At the r2SCAN meta-GGA level, a Ga atom (bonded to 4 O at 1.81 to 1.87 Å) (the lower in coupling of 2 such) in non-crystalline InGaZnO4 (non-defective cell, melt-quench realization 4) (remark: such values missed their lab check; a learned potential made the glass) shows a NQCC C_Q for Ga-71 of -12.4 MHz and a quadrupolar asymmetry of 0.58.